Simulation summary

Formula, Space group, Case, experiment, Functional, Remark, WF [eV]
GeSSe, "P2/m, monoclinic", "2D sheet, layer count 1", -, PBE+D3(BJ), -, 5.71
VTiO4(100), "P-421m, tetragonal", 6.8-Å-thick slab, -, DFT-PBEsol, -, 5.36
NbTiO4(100), "Cmmm, orthorhombic", 6.6-Å-thick slab, -, optB86b-vdW+U, -, 4.70
MnFeNi, P3m1, "(11-20) surface, 3.6 Å film", -, DFT-r2SCAN, doubtful, 3.81
PtPdGeSi, Pmn21, "(100) surface, 7.2 Å film", -, r2SCAN+rVV10, -, 4.80
Co(001), "Fd-3m, cubic", 4.3-Å-thick slab, Co (phase not stated): work function = 5 eV (clean surface in vacuum), DFT-PBE, -, 4.25
ordered Ta0.5Nb0.5Ru(110), "P4/mmm, tetragonal", 6.4-Å-thick slab, -, DFT-r2SCAN, -, 4.64
epsilon-SnAg3(100), "Pmmn, orthorhombic", 9.6-Å-thick slab, -, DFT-PBEsol, -, 4.50